Calculated properties

| compound | symmetry | theory | result |
|---|---|---|---|
| As3 In5 P2 | I4̄m2 | MVS | average electron effective mass 0.10 mₑ |
| Ba5SrSO5 | Cm | SevenNet-0 (machine-learned potential) | ΔHf -2.45 eV per atom |